DFT results

We ran r²SCAN on Sc2TiAlO6 in P4/mmm and found that its density of states at the Fermi level is 0.332 states/eV per atom.
When Ti$_{2}$Fe$_{4}$SnC in P4/mmm (external pressure of 2.5 GPa) is calculated with GGA-PBEsol, the density of states at the Fermi level is 0.196 states/eV per atom.
We ran DFT-LDA on NaVSe$_{2}$ in R$\bar{3}$m (keeping the NaInSe$_{2}$ lattice) and found that its density of states at the Fermi level is 1.198 states/eV per atom, its mean Fermi velocity is 1.256 10⁵ m/s, its spin polarisation near the Fermi level is 100 % and its largest spin moment on one atom is 2.390 μB.
When Ta$_{3}$Co$_{3}$Ge$_{2}$Si in P$\bar{6}$ is calculated with LDA (VWN), the density of states at the Fermi level is 0.750 states/eV per atom.